Simulation summary

crystal  space group  system  functional  remark  result
aqueous conversion of [Ti(H2NSO3)(OH)3(H2O)2] (distorted octahedral, singlet, ligand bound by 1 amide N) to [Ti(H2NSO3)(OH)3(H2O)] (octahedral, singlet, ligand bound by 1 amide N and 1 sulfuryl O)  -  balanced by liquid water; ligand, in any protonation state: sulfamate  r2SCAN-D4/SMD//B3LYP-D4 with no outer waters  not checked against measurements  standard Gibbs energy change (ΔG°, 25 °C) -6.1 kJ/mol
beta-Si3N4  P63/m  Ge on N's site, charge 0, spin 1/2, on the N site with 3 Si at a mean 1.73 Å, about C3h symmetry  HSE06  this charge is never the stable one  net spin magnetization summed over all Ge sites 0.54 electrons; net spin magnetization summed over all N sites 0.34 electrons; net spin magnetization summed over all Si sites 0.12 electrons
vacuum-separated ZrO₂ (112) slab containing 3 cation planes and constructed from the tetragonal structure (space group P42/nmc)  -  indices defined for lattice constants 3.6, 3.6, 5.2 Å, nothing adsorbed, not allowed to lower its symmetry  r2SCAN+rVV10  not checked against measurements  E(parent bulk) − E(monoclinic P21/c bulk) 60.9 meV per cation
CO2 adsorbed on Mo(321)  -  -  detailed balance with unit sticking on optB88-vdW//rev-vdW-DF2  the same calculation in rev-vdW-DF2 missed its lab check on binding energies  lg(k_des/s⁻¹) at T = 200 °C -5.3; lg(k_des/s⁻¹) at T = 300 °C -1.5; lg(k_des/s⁻¹) at T = 400 °C 1.1
Ge  Fd-3m  in hydrostatic tension  r2SCAN  -  engineering volume strain εV at a direction-averaged linear strain of 12% 40.5 %; engineering volume strain εV at a direction-averaged linear strain of 14% 48.2 %; engineering volume strain εV at a direction-averaged linear strain of 16% 56.1 %; engineering volume strain εV at a direction-averaged linear strain of 18% 64.3 %; engineering volume strain εV at a direction-averaged linear strain of 20% 72.8 %
transition state of the gas-phase ligand exchange Ir(MeCp)(cod) + AlH3 → IrH(cod) + AlH2(MeCp)  -  singlet path, step 1 of 2; cod: 1,5-cyclooctadiene  ωB97X-D3(BJ)  -  interatomic distance R(Ir-C) for the bond cleaved during the reaction 2.16 Å; Mayer bond order of the reaction's scissile Ir–C bond 1.60; interatomic distance R(Al-H) for the bond cleaved during the reaction 1.60 Å; Mayer bond order of the reaction's scissile Al–H bond 0.80; Ir-H bond distance (bond that forms during the reaction) 2.33 Å; MBO of the Ir–H bond that forms in the reaction 0.14
adsorbed (CH₃)₂NNH₂ on Cu(111)  -  -  rev-vdW-DF2  this method missed its lab check on binding energies  harmonic ΔG_ads at 200 °C, 10 Pa 0.43 eV; harmonic ΔG_ads at 300 °C, 10 Pa 0.70 eV; harmonic ΔG_ads at 400 °C, 10 Pa 0.96 eV
gas-phase reaction Cu(dmap)2 + H → Cu(CH₃N(CH₂)CH₂CH(CH₃)O)(dmap) + H₂  -  dmap: 1-dimethylamino-2-propoxide  ωB97M-V//ωB97X-D3(BJ)  this method missed its lab check on transition metals' reaction enthalpies  enthalpy change of the reaction at 298 K -97.8 kJ/mol; reaction Gibbs energy ΔrG at 100 °C and 1 bar -103.1 kJ/mol; reaction Gibbs energy ΔrG at 200 °C and 1 bar -104.4 kJ/mol; reaction Gibbs energy ΔrG at 300 °C and 1 bar -105.7 kJ/mol; reaction Gibbs energy ΔrG at 400 °C and 1 bar -107.0 kJ/mol
gas-phase reaction Cr(CO)5(PMe3) → Cr(CO)5 + PMe3  -  -  a collision-limit estimate on CCSD(T)//PBE0-D3(BJ)  not checked against measurements; the program warned about an electronic state  log10 of an upper bound on the high-pressure rate constant in s⁻¹ at 200 °C -5.4; log10 of an upper bound on the high-pressure rate constant in s⁻¹ at 300 °C -1.3; log10 of an upper bound on the high-pressure rate constant in s⁻¹ at 400 °C 1.6
complexation reaction [In(H₂O)₆]³⁺ + C₇H₃NO₄²⁻ = [In(C₇H₃NO₄)(H₂O)₄]⁺ + 2 H₂O in water  -  ligand, in any protonation state: dipicolinate  PBE0-D3(BJ)/SMD//B3LYP-D4 with 12 explicit outer waters  the same calculation in ωB97M-V/SMD missed its lab check; the method's mean absolute error on like measurements is 2.2 log units; a structure keeps a stray imaginary mode  decadic logarithm of the complexation constant at 25 °C 16.2
dissociative electron attachment to gas-phase SiH₃(OH) yielding SiH₂(OH)⁻ + H  -  -  PBE0-D3(BJ)//ωB97X-D3(BJ)  not checked against measurements  0 K thermochemical limit for the reaction 2.65 eV
one Pt atom on free-standing pristine monolayer 1H-MoS₂, at 4% biaxial tension  -  -  r2SCAN+rVV10  this method missed its lab check  Eb at the lowest-energy site, relative to the free atom (positive = bound) 3.40 eV; transition-state energy for penetration relative to the free atom -1.41 eV; energy of the Pt atom at its global minimum site, bulk Pt as reference 2.71 eV; energy relative to bulk Pt at the transition state for passing through 4.70 eV